Formula & Functional & Remark & Result \\
\hline
I4/mmm Ca$_2$ZnN$_2$ (001) on a P2/c MgWO$_4$ (110) substrate & r2SCAN+rVV10 with HSE06 band edges & - & valence band offset (film relative to the substrate) 4.15 eV; conduction band offset (film relative to the substrate) 0.938 eV \\
Pm$\bar{3}$m LaAlO$_3$ (110) on a P4/nmm BiOF (001) substrate, fit 2 & r2SCAN+rVV10 with HSE06 band edges & - & valence band offset (film relative to the substrate) 0.639 eV; conduction band offset (film relative to the substrate) 1.30 eV \\
R$\bar{3}$c Ga$_2$O$_3$ (01$\bar{1}$2) on a Pnma SrCaGe (001) substrate, fit 2 & r2SCAN+rVV10 with HSE06 band edges & - & valence band offset (film relative to the substrate) -4.78 eV; conduction band offset (film relative to the substrate) -1.01 eV \\
P6$_3$/mmc MoS$_2$ (0001) on a P$\bar{3}$m1 MgCl$_2$ (0001) substrate & r2SCAN+rVV10 with HSE06 band edges & - & valence band offset (film relative to the substrate) 3.33 eV; conduction band offset (film relative to the substrate) -2.22 eV \\
P$\bar{6}$m2 GaSe (0001) on a P6$_3$mc BeO (11$\bar{2}$0) substrate & r2SCAN+rVV10 with HSE06 band edges & - & valence band offset (film relative to the substrate) 3.08 eV; conduction band offset (film relative to the substrate) -4.73 eV \\
Pm$\bar{3}$m SrZrO$_3$ (100) on a F$\bar{4}$3m HfPdSn (100) substrate & r2SCAN+rVV10 with HSE06 band edges & - & valence band offset (film relative to the substrate) -3.27 eV; conduction band offset (film relative to the substrate) 0.997 eV \\
P2$_1$/m HfS$_3$ (001) on a Pnnm PtO$_2$ (010) substrate & r2SCAN+rVV10 with HSE06 band edges & - & valence band offset (film relative to the substrate) 0.915 eV; conduction band offset (film relative to the substrate) 0.739 eV \\
Pbca PdSe$_2$ (001) on a F$\bar{4}$3m GaAs (100) substrate, fit 2 & r2SCAN+rVV10 with HSE06 band edges & - & valence band offset (film relative to the substrate) 0.150 eV \\
Fm$\bar{3}$m KI (100) on an I$\bar{4}$2d CuAlS$_2$ (103) substrate & r2SCAN+rVV10 with HSE06 band edges & - & valence band offset (film relative to the substrate) -1.15 eV; conduction band offset (film relative to the substrate) 0.430 eV \\
P6$_3$/m PrBr$_3$ (10$\bar{1}$0) on a F$\bar{4}$3m GaAs (110) substrate, fit 3 & r2SCAN+rVV10 with HSE06 band edges & 4f levels left out & valence band offset (film relative to the substrate) -2.59 eV; conduction band offset (film relative to the substrate) 0.409 eV \\
R$\bar{3}$m Bi$_2$Te$_3$ (0001) on a R$\bar{3}$m AgScO$_2$ (01$\bar{1}$2) substrate & r2SCAN+rVV10 with HSE06 band edges & - & valence band offset (film relative to the substrate) 0.678 eV; conduction band offset (film relative to the substrate) -2.58 eV \\
R$\bar{3}$m NaLuS$_2$ (10$\bar{1}$1) on an I4/mmm Bi$_2$O$_2$Se (101) substrate, fit 2 & r2SCAN+rVV10 with HSE06 band edges & - & valence band offset (film relative to the substrate) -0.769 eV; conduction band offset (film relative to the substrate) 1.53 eV \\
I4/m CsAgO(100) on P-3m1 La2O3(0001) & r2SCAN+rVV10 with HSE06 band edges & - & valence band offset (film relative to the substrate) 0.787 eV; conduction band offset (film relative to the substrate) -1.75 eV \\
P2$_1$3 FeSi (110) on a F$\bar{4}$3m BP (110) substrate & r2SCAN+rVV10 with HSE06 band edges & - & valence band offset (film relative to the substrate) 0.120 eV; conduction band offset (film relative to the substrate) -0.375 eV \\
P6$_3$mc BeO (11$\bar{2}$0) on a R$\bar{3}$ TiNb$_3$O$_6$ (11$\bar{2}$0) substrate & r2SCAN+rVV10 with HSE06 band edges & - & valence band offset (film relative to the substrate) -2.70 eV; conduction band offset (film relative to the substrate) 5.54 eV \\
Cm InGa$_3$N$_4$ (010) [wurtzite (11-20)] on a F$\bar{4}$3m GaP (100) substrate & r2SCAN+rVV10 with HSE06 band edges & - & valence band offset (film relative to the substrate) -0.704 eV; conduction band offset (film relative to the substrate) -0.729 eV \\
F$\bar{4}$3m CdTe (110) on a F$\bar{4}$3m BP (110) substrate & r2SCAN+rVV10 with HSE06 band edges & - & valence band offset (film relative to the substrate) -0.282 eV; conduction band offset (film relative to the substrate) -0.941 eV \\
R-3m MgAl2Se4(0001) on Fm-3m CeO2(111) & r2SCAN+rVV10 with HSE06 band edges & - & valence band offset (film relative to the substrate) 1.44 eV; conduction band offset (film relative to the substrate) -0.0771 eV \\
F-43m InP(110) on Pn-3m Cu2O(110) & r2SCAN+rVV10 with HSE06 band edges & - & valence band offset (film relative to the substrate) -0.0357 eV; conduction band offset (film relative to the substrate) -0.606 eV \\
Ibam SiS2(010) on Pnma PbBi2S4(001) & r2SCAN+rVV10 with HSE06 band edges & - & valence band offset (film relative to the substrate) -0.826 eV; conduction band offset (film relative to the substrate) 1.77 eV \\
F$\bar{4}$3m SiGe (110) on a C2/c ZrMo$_2$O$_8$ (001) substrate & r2SCAN+rVV10 with HSE06 band edges & - & valence band offset (film relative to the substrate) 2.98 eV; conduction band offset (film relative to the substrate) -0.339 eV \\
Pna2$_1$ ZnSiN$_2$ (010) on a R$\bar{3}$c Cr$_2$O$_3$ (01$\bar{1}$2) substrate & r2SCAN+rVV10 with HSE06 band edges & - & valence band offset (film relative to the substrate) 0.203 eV; conduction band offset (film relative to the substrate) 0.537 eV \\
F$\bar{4}$3m NbRuSb (110) on a Pn$\bar{3}$m Cu$_2$O (110) substrate & r2SCAN+rVV10 with HSE06 band edges & - & valence band offset (film relative to the substrate) 1.10 eV; conduction band offset (film relative to the substrate) 0.138 eV \\
Fm$\bar{3}$m MnO (100) on a F$\bar{4}$3m CdS (110) substrate & r2SCAN+rVV10 with HSE06 band edges & - & valence band offset (film relative to the substrate) 0.702 eV; conduction band offset (film relative to the substrate) 1.60 eV \\